First-principles data

formula, space group, case, functional, result
MgHg4S2Se3, "R3m, No. 160", -0.75% (0001) biaxial strain, BEEF-vdW, "energy relative to the unstrained cell 0.770 meV/atom; mean in-plane stress, positive in tension -0.547 GPa"
Sn2O3H2, "R-3, No. 148", -, GW (G₀W₀@PBEsol), calculated smallest direct gap 4.008 eV; median energy of the optical transitions 10.39 eV